Calculated properties

* AlIrTa2O8 [P2]: HSE volume 10.6 Å³ per atom